Simulation summary

Calculations on GaNbSi (110) (Fdd2, #43) with r2SCAN yield a WF of 4.40 eV. With DD-RSH-CAM, we obtain for K6MgCl8 (I4/mmm) an offset of the lowest direct gap above the band gap calculated with DD-RSH-CAM of 0.38 eV. Measurements on WGe2 (I4/mmm) find a density of 12.1 g/cm³ (MoSi2 type, X-ray density, Ge-rich limit of homogeneity range, X-ray powder diffraction). With r2SCAN, we obtain for WGe$_{2}$ (I4/mmm, #139) a crystallographic density D$_{x}$ of 12.10 g cm⁻³, an energy relative to competing phases of 127 meV atom⁻¹, a cohesive energy (E$_{coh}$) of 5.12 eV atom⁻¹ and a total density of states (TDOS) at E$_{F}$ of 0.19 per eV per atom. With G₀W₀@r2SCAN, with spin-orbit coupling where it matters, at 300 K, we obtain for Ga$_{2}$SbAs (Pmn2$_{1}$, #31) (start: r²SCAN, carriers: holes) a valence-band density of states mass from G₀W₀ of 0.21 m0. Calculations on Sc$_{2}$O$_{2}$S (P6$_{3}$/mmc, #194) (temperature: 300) with Boltzmann equation in PET-MAD, on a structure that the potential relaxed and DFT didn't yield an average lattice thermal conductivity at 300 K from the Boltzmann transport equation with a machine-learned potential of 13.98 W/m-K, a largest eigenvalue of the κ$_{l}$ tensor at 300 K (MLIP + BTE) of 16.05 W/m-K, a smallest eigenvalue of κ$_{lat}$ (ML potential, phonon BTE, T = 300 K) of 9.84 W/m-K, a κ$_{L}$,max/κ$_{L}$,min at 300 K (MLIP, BTE) of 1.63, a mean lattice contribution to the thermal conductivity at 300 K with all elements monoisotopic (Boltzmann equation, machine-learnt potential) of 14.13 W/m-K and an average fractional linewidth Γ/ω at T = 300 K from the phonon BTE with an ML potential of 1.04 %. With HSE06, we obtain for Ba2AuAs (R-3m) a theoretical lowest direct bandgap of 1.10 eV. With r2SCAN, we obtain for IrOsBaB$_{2}$ (I$\bar{4}$m2, #119) a crystallographic density D$_{x}$ of 9.91 g cm⁻³, an energy relative to competing phases of -2 meV atom⁻¹, a cohesive energy (E$_{coh}$) of 6.37 eV atom⁻¹ and a total density of states (TDOS) at E$_{F}$ of 0.54 per eV per atom. Calculations on Hf$_{2}$YSrN$_{4}$ (Imma, #74) with r2SCAN yield a net spin moment of 0.00 μB per atom. With r2SCAN, we obtain for hexagonal NiSb a theoretical electronic band gap of 0.00 eV. With Boltzmann equation in r2SCAN, we obtain for Cs2SiO2F2 (Pnma) (temperature: 300) an average phonon linewidth-to-frequency ratio at 300 K from the Boltzmann transport equation with r2SCAN of 40.50 %. Calculations on Cu7Al (Fm-3m) with r2SCAN yield an electrical resistivity due to phonon scattering at 300 K in the direction of highest conductivity (r²SCAN plus any spin-orbit coupling correction) of 3.53 μΩ cm. Experimentally, PbTe (Fm-3m) has a refractive index of 5.66 (at 10000 nm, 300 K). Calculations on PbTe (Cmcm) with HSE06, on the structure from rev-vdW-DF2, of the electrons alone, at long wavelengths yield a birefringence at the HSE06 level of 1.184 and a refractive index n (HSE06) of 4.394.